Simulation summary

PtPd5Cu6 in C2/m, Ag substituting for Cu (next to 6 Pd and 2 Pt), 1 in 18 | PBEsol | substitution energy E_sub 0.55 eV
Ca₃Sn₂O₇ in Cmc2₁, S-for-O substitution (next to 2 Ca and 2 Sn), 1/14 substitution | LDA (remark: doubtful: it includes the strain energy of another functional's geometry) | substitution energy E_sub 3.60 eV
SnGeSb₄Te₈, Bi-for-Te substitution (site 1 of 4) in a sheet, 1/16 substitution | PBEsol | substitution energy E_sub 1.06 eV
Sr3SbBr3 in Pm-3m, Bi substituting for Sb, 1 in 4 | HSE06 (remark: doubtful: it includes the strain energy of another functional's geometry) | substitution energy E_sub 0.45 eV